Simulation summary

| Compound | System | Functional | Remark | Result |
|---|---|---|---|---|
| amorphous HfO₂ film surface with an areal OH density of 6.7/nm² | H2O adsorbed on a full inhibitor layer of bis(dimethylamino)dimethylsilane (bound by SiMe2(NMe2)2 + H* → SiC4H12N* + C2H7N; 1.7 per nm²), 1.19 nm² periodic slab model | r2SCAN+rVV10 | one patch of a glass that a learned potential made | change in the cell's dipole moment on adsorption (positive if its positive end points outward) -0.04 e Å; zero-point correction to the adsorption energy 0.09 eV; harmonic entropy of adsorption (250 °C, 1 bar) -137 J/(mol K) |
| clean ruthenium (0001) surface | acetic acid adsorbed, 1.01 nm² periodic slab model | r2SCAN+rVV10 | - | change in the cell's dipole moment on adsorption (positive if its positive end points outward) 0.56 e Å; change in work function on adsorption -1.02 eV; zero-point correction to the adsorption energy -0.01 eV; harmonic entropy of adsorption (250 °C, 1 bar) -161 J/(mol K) |